Computed values

Crystal, Symmetry, System, Theory, Remark, Result, observed
Ti₃Ge₄Si₂, C222, -, PET-MAD-S 1.6 (machine-learned potential), -, lowest q = 0 optical phonon frequency ν_opt (minus sign if imaginary) 105.3 cm-1, -
barium nickel oxide (BaNi₄O₈), R3̄m, -, DFT (LDA), -, density of electronic states g(E) within roughly 0.4 eV on either side of the Fermi level 0.740 states/eV per atom; electron spin polarization in an energy window around E_F 43.05 %; highest spin magnetic moment among all atomic sites 0.546 Bohr magnetons, -
Pb₂SSe, I4₁/amd, at 2 GPa, WC, -, cell volume per atom 26.7 A^3/atom, -
Li-Ag-Cu compound LiAgCu, Imm2, -, SevenNet-l3i5 (machine-learned potential), without LO-TO splitting, maximum zone-center phonon frequency (no LO-TO splitting) 352 cm-1, -
Fe₂Sr₂OS₂Cl₂, I4/mmm, +1% uniaxial strain along [001], v2-sregTM, -, net magnetic moment μ 0.89 μB per atom, -
MgCa₂PAs, Cmc2₁, -, r2SCAN+D4, -, "relative permittivity ε_r (electronic contribution, averaged over directions) 7.419; polarization-averaged long-wavelength refractive index 2.724", -
Pb₂SnSSe₂, P3̄m1, -, DFT-PBEsol, -, isotropic shear modulus μ (Hill approximation) 31.58 GPa; Young's modulus (Voigt–Reuss–Hill average) 79.77 GPa; C11 96.12 GPa; C12 28.38 GPa; C13 43.74 GPa; C33 81.15 GPa, -
wurtzite BeTe, P6₃mc, +0.75% biaxial strain in the (11-20) plane, evGW0@r2SCAN, -, theoretical direct band gap 4.029 eV, "unstrained BeTe (zinc blende, F-43m): smallest direct gap = 4.1 eV (300 K, optical reflection)"